Task: estimate the DFT-HSE06 result for Cu<sub>12</sub>Sb<sub>3</sub>AsS<sub>16</sub> (Amm2).
Answer: calculated energy band gap 0.5 eV

Q: What does r2SCAN+rVV10 give for a (101) slab of Cd<sub>7</sub>Sb<sub>2</sub>Te<sub>4</sub> (P4<sub>2</sub>/nmc) (remark: may be polar)?
A: The surface formation energy is 0.4 J/m^2.

Q: What does DFT-r2SCAN give for Ca<sub>4</sub>Cu<sub>3</sub>Ga (Pm)?
A: The ρ is 3.18 g/cm^3, the decomposition energy (negative if stable) is 37 meV per atom, the cohesive energy E<sub>c</sub> is 3.04 eV atom⁻¹ and the N(E<sub>F</sub>) is 0.64 per eV per atom.

Q: What does the study of a defect (r2SCAN, against HSE06's band edges) give for a H interstitial (H<sub>i</sub>) in MgBeSiC<sub>2</sub> (P3m1)?
A: The defect formation energy for a midgap Fermi level, minimized over the allowed atomic chemical potentials is 1.92 eV.